- Fr2WOCl5 (I4mm): TASK theoretical band gap 0.00 eV